HSE06 on r²SCAN geometries run on extra In atom in amorphous SiO₂ with one OH group per six Si, +3 charge state, Fermi level at the middle of the gap, averaged over supercells using the most stable site in each (remark: not checked against measurements; the glass is a bond-switching model; the glass settled further in some cells) finished: solution energy relative to a free In atom = 2.90 eV
r2SCAN run on Cu in Fm3̄m, interstitial I (Iᵢ), most stable site, I takes a site of Cu and pushes that atom out, I next to 13 Cu, host Cu displaced off the lattice sites, I taken from I2 gas (remark: not checked against measurements; the small cell strains the interstitial, raising its energy) finished: solution energy without ZPE correction = 6.29 eV, E_sol (with ZPE) = 6.31 eV